LAK gives AgC2N3 (Cmcm, orthorhombic) (-1% uniaxial strain along [001]) (remark: doubtful) a reciprocal of the direction-averaged inverse hole effective mass of 1.115 mₑ.
r2SCAN meta-GGA predicts that MgPb2Te4Zn (P3m1, trigonal) has a reciprocal of the direction-averaged inverse hole effective mass of 0.476 mₑ.
DFT (PBEsol) gives MgHg2Zn3Se6 (Pmm2) a reciprocal of the direction-averaged inverse hole effective mass of 0.133 mₑ and a median optical transition energy of 4.256 eV.
rVV10 gives C10H22Cl4Se2Sn (C2/c, monoclinic) (remark: doubtful) a reciprocal of the direction-averaged inverse hole effective mass of 9.091 mₑ.